First-principles data

## BaIrAgIn2 (space group I4mm, #107), +1% uniaxial strain parallel to [110]
PBEsol results
DOS within ~0.2 eV of EF: 0.584 states/eV per atom
strain energy per atom: 0.222 meV/atom
stress along the uniaxial loading direction (positive for tension): 0.366 GPa

## In3AlP3Bi (space group Amm2)
LAK results
DOS within ~0.2 eV of EF: 0.140 states/eV per atom

## CoPtNi6 (space group Fm-3m, #225)
PBEsol results
DOS within ~0.2 eV of EF: 1.540 states/eV per atom
spin polarization near the Fermi level: -76.84 %
largest local magnetic moment (spin contribution): 1.851 μ_B

## FeCoB2 (space group I-4m2, #119)
PBE results
DOS within ~0.2 eV of EF: 0.518 states/eV per atom
spin polarization near the Fermi level: -46.68 %
largest local magnetic moment (spin contribution): 1.609 μ_B

## β-Cr2N (space group P-31m, #162)
PBE results
DOS within ~0.2 eV of EF: 1.059 states/eV per atom

## In2NSb (space group P-4m2, #115), P = 3 GPa
PBEsol results
DOS within ~0.2 eV of EF: 0.403 states/eV per atom
average Fermi velocity: 4.912 10⁵ m/s

## Ni3Si (space group Pm-3m, #221), P = 5 GPa
WC results
remark: doubtful
DOS within ~0.2 eV of EF: 0.442 states/eV per atom

## Zr (space group Fm-3m, #225)
r²SCAN results
DOS within ~0.2 eV of EF: 1.417 states/eV per atom
average Fermi velocity: 4.956 10⁵ m/s
intraband plasma frequency ωp (isotropic average): 6.529 eV
directionally averaged resistivity–mean free path product: 6.189 10⁻¹⁶ Ω m²